DFT results

| Formula | System | Method | Remark | Optical bandgap increase with E<sub>F</sub> raised rigidly in the undoped host bands to give the same electron count [eV] | Rigid-band electron optical effective mass of the undoped host at equal carrier density [m₀] | ħω_p (unscreened, undoped host in the RBA, equal electron density) [eV] |
|---|---|---|---|---|---|---|
| cubic ZnS (F-43m) containing 1.6×10²¹ cm⁻³ substitutional Br on S sites (6.25% site fraction) | neutral dopants arranged periodically, fixed undoped r2SCAN cell, without spin-orbit interaction | HSE06 on r2SCAN geometries | this method missed its lab check | 1.367 | 0.489 | 2.12 |